Simulation summary

Formula	Space group	System	Method	Remark	Result	expt.
FeNbO4	Cmmm	-	PBEsol	not the ground state	softest optical mode frequency at q = 0 (negative if unstable) 67.81 cm-1	-
Y2Ir2Cu	Immm	-4.5% uniaxial strain along [010]	LDA	-	theoretical energy gap 0.00 eV	-
cubic CsHgCl3	Pm-3m	-	PBEsol+SOC	-	softest optical mode frequency at q = 0 (negative if unstable) 36.85 cm-1	-
Zn<sub>2</sub>HgMgTe<sub>2</sub>Se<sub>2</sub>	C2	-	AM05	-	formation energy from the elements -0.50 eV/atom	-
SiO<sub>2</sub>	C2/m	-	PBEsol	-	formation energy from the elements -2.74 eV/atom	SiO2 (alpha quartz, P3121): formation enthalpy = -910.94 kJ/mol, or -3.1471 eV/atom
NiAlF6	C2/m	-	HSE06	-	theoretical energy gap 3.20 eV	-
RhMn<sub>3</sub>	Pm-3m	+2.25% biaxial strain in the (001) plane	LDA (VWN)	-	electronic density of states near the Fermi level (within about 0.2 eV) 1.588 states/eV per atom; Fermi-surface average of v<sub>F</sub> 2.936 10⁵ m/s; largest atomic spin magnetic moment 0.000 μ_B	unstrained RhMn3 (cubic, Pm-3m): ordered moment = 3.5 μB (for Mn, 4.2 K)
BaTa2Se6	P-31m	-	v2-sregTM	doubtful	CBM effective mass 0.73 m₀	-